ScSbS3 (space group R3m) by r²SCAN+D4 => shear modulus 22 GPa, Young's modulus 56 GPa
Gd2W2O9 (space group P21/c) by r²SCAN+U => shear modulus 58 GPa, Young's modulus 153 GPa
SnMg5Sc6 (space group Cmmm) by DFT (r2SCAN) => shear modulus 32 GPa, Young's modulus 80 GPa
InBiBa2S5 (space group Cmc21) by r²SCAN+rVV10 => shear modulus 23 GPa, Young's modulus 60 GPa
AlSr2O3Br (space group P21/c) by DFT (r2SCAN) => shear modulus 17 GPa, Young's modulus 47 GPa
Sc2GeSe4 (space group Fd-3m) by r²SCAN+rVV10 => shear modulus 8 GPa, Young's modulus 24 GPa
ZrHf4N5 (space group I4/m) by DFT (PBEsol) => shear modulus 165 GPa, Young's modulus 413 GPa
GaCo4Mn2Ge (space group R-3m) by DFT (r2SCAN) => shear modulus 108 GPa, Young's modulus 275 GPa
Rh3LaGe2 (space group P6/mmm) by r²SCAN+rVV10 => shear modulus 91 GPa, Young's modulus 231 GPa
Mn15YSr8Sb16 (space group Cm) by r²SCAN+rVV10 => shear modulus 26 GPa, Young's modulus 66 GPa
Ga4GeSb2Se (space group I-42m) by r²SCAN+rVV10 => shear modulus 35 GPa, Young's modulus 87 GPa
In3Rh4Ti (space group Im-3m) by DFT (r2SCAN) => shear modulus 35 GPa, Young's modulus 99 GPa
Al2ScSi (space group P4/mmm) by DFT (r2SCAN) => shear modulus 50 GPa, Young's modulus 128 GPa
TiBi17Y6O36 (space group P1) by DFT (r2SCAN) => shear modulus 26 GPa, Young's modulus 66 GPa
HfZn2O4 (space group C2/m) by DFT (r2SCAN) => shear modulus 49 GPa, Young's modulus 127 GPa
HgZn15Si8O40 (space group P1) by DFT (r2SCAN) => shear modulus 30 GPa, Young's modulus 81 GPa
Hf5N2 (space group C2/c) by DFT (r2SCAN) => shear modulus 88 GPa, Young's modulus 226 GPa
CrSmTeO6 (space group P-31c) by r²SCAN+U => shear modulus 74 GPa, Young's modulus 192 GPa
IrRh5Hf4 (space group Cmmm) by DFT (r2SCAN) => shear modulus 45 GPa, Young's modulus 125 GPa
BaGe3 (space group P63/mmc) by r²SCAN+rVV10 => shear modulus 20 GPa, Young's modulus 51 GPa
K3BP2 (space group C2/c) by r²SCAN+rVV10 => shear modulus 10 GPa, Young's modulus 25 GPa
CuSc2Si2 (space group C2/m) by DFT (r2SCAN) => shear modulus 75 GPa, Young's modulus 184 GPa
W2GdRbO8 (space group C2/c) by r²SCAN+U+rVV10 => shear modulus 51 GPa, Young's modulus 133 GPa
Sr8As5I (space group I-4) by r²SCAN+rVV10 => shear modulus 25 GPa, Young's modulus 61 GPa